Calculated properties

HISS predicts that Au$_2$SnBi (001) (#59) (slab thickness = 7.8 Å) has a workfunction of 4.6 eV. PBEsol predicts that Ag$_7$Cu (100) (#65) (slab thickness = 15.5 Å) has a workfunction of 4.3 eV.